According to PBEsol, LaScCu2O2Te2 in P4mm has a volume of 18.1 Å³ per atom.

At the SevenNet-l3i5 (machine-learned potential) level, Sc6CoPtCu4 in C2/m shows a volume of 17.1 Å³ per atom.

According to vdW-DF3-opt2, CsRbMg2Sb2 in P4mm has a volume of 34.6 Å³ per atom.

At the r2SCAN level, K2GeBr4 in C2/m shows a volume of 32.0 Å³ per atom.